{"compound": "low-density a-InGaZnO4 (ρ = 4.75 g/cm³)", "system": "O atom (neighbours Zn at 1.89 Å (which has 3 O), In at 2.10 Å (4 O), In at 2.13 Å (5 O); 2.67 Å from the defect) at an O vacancy holding two H (charge +1; as H2; the missing O was bonded to 2 In, 1 Ga and 1 Zn; nearest metals Zn at 2.2 Å, Ga at 2.3 Å, In at 2.6 Å, In at 2.6 Å and Ga at 3.2 Å)", "method": "r2SCAN", "remark": "a learned potential made the glass; this form is never the stable one in HSE06", "Ns↑ − Ns↓ in the atom's PAW sphere [electrons]": 0.007, "p-orbital spin population in the atom's PAW sphere [electrons]": 0.057}